Calculated properties

r2SCAN+D3(BJ) predicts that monoclinic C6H7NO3 in P21/m (remark: without LO-TO splitting) has a highest phonon wavenumber at q = 0 (without LO–TO splitting) of 3257 1/cm.

r2SCAN meta-GGA gives Ag3LaGa2O6 in C2/m (-2% uniaxial strain along [100]) an atomic volume of 14 Å³ per atom.

DFT (PBEsol) predicts that Y3InS6 in Cmc21 (-1.5% uniaxial strain along [100]) has a calculated minimum direct energy gap of 1.953 eV.

r2SCAN meta-GGA gives LaY2Al3O9 in Cm an atomic volume of 12 Å³ per atom.

HSE06 hybrid DFT gives tetragonal AlRh4Sc2Tl in P4/mmm (remark: without LO-TO splitting) a highest phonon wavenumber at q = 0 (without LO–TO splitting) of 335 1/cm.

PET-OMat-S (machine-learned potential) gives rhombohedral Co3CuTaTi in R3m an atomic volume of 13 Å³ per atom.

LDA+U predicts that BaAl2HfO6 in R-3 has a calculated minimum direct energy gap of 3.905 eV.

PET-MAD-S 1.6 (machine-learned potential) predicts that tetragonal Cd2S2SeTeZn2 in P4/mmm (remark: without LO-TO splitting) has a highest phonon wavenumber at q = 0 (without LO–TO splitting) of 252 1/cm.

PET-OMat-S (machine-learned potential) predicts that Fe2RuAl3 in P4/mmm has an arithmetic mean of the Voigt and Reuss shear moduli of 81.30 GPa, a Young's modulus (Voigt–Reuss–Hill average) of 207.4 GPa, a C11 of 199.6 GPa, a C12 of 98.76 GPa, a C13 of 141.3 GPa and a C33 of 270.8 GPa.

DFT (PBEsol) gives monoclinic Cd2SnTe5Zn2 in Cm an atomic volume of 33 Å³ per atom.

r2SCAN meta-GGA predicts that tetragonal SiTi2 in I4/mcm (on the lattice of Ti2Ge) has a C33 of 242.2 GPa, a C44 of 114.5 GPa, a Poisson's ratio (Hill) of 0.191, a longitudinal sound speed in the polycrystalline material of 7.661 km/s, a speed of sound (shear waves, polycrystal) of 4.733 km/s and a Debye temperature (elastic) of 615.0 K.

r2SCAN meta-GGA predicts that Hf3TiO8 in Cmmm (on the lattice of Hf3ZrO8) has an avg. NN distance rNN of 2.169 Å and a mean bond length between the Ti site and its 8 nearest neighbours of 2.158 Å.